Computed values

With r²SCAN ΔSCF on r²SCAN+rVV10 geometries, we obtain for a surface Cu atom (bonded to 8 Cu, and to C and Ru of the adsorbate; 0.1 Å above the adsorbate-free surface's top heavy atom) beside intact adsorbed Ru(EtCp)2 on pristine Cu(100) (adsorbed at an areal density of 0.99/nm²) (remark: its lab check passed, but had no case like this; partly dissociated, with a bond stretched by over 18%) a Cu 2p3/2 BE (vs. E$_{F}$, one-point calibration to experiment) of 932.81 eV, a Cu 2p3/2 binding energy shift relative to the substrate peak of 0.01 eV, an initial-state term of ΔE$_{B}$(Cu 2p3/2) relative to the substrate line of 0.14 eV and a final-state (screening) contribution to the Cu 2p3/2 binding energy shift from the substrate line of -0.13 eV.
With HSE06 ΔSCF on r²SCAN+rVV10 geometries, we obtain for a surface Cu atom (bonded to O; 1.1 Å below the adsorbate-free surface's top heavy atom; one of 4 alike) beside reacted SiHMe3 (split into C3H9Si (on O) and OH (with O from the slab, with no bond to the surface)) on clean Cu$_{2}$O(111) (adsorbed at an areal density of 0.81/nm²) (remark: its lab check passed, but had no case like this; another termination may be more stable; the surface is metastable, as it has a lower form; includes a rearrangement of the slab; its calibration, in a metal, may not carry over; other products may be lower; less sure for a transition metal in a compound) a binding energy E$_{b}$ of the copper 2p3/2 level with respect to the vacuum level of the surface without adsorbates (calibrated to one measured line) of 937.69 eV.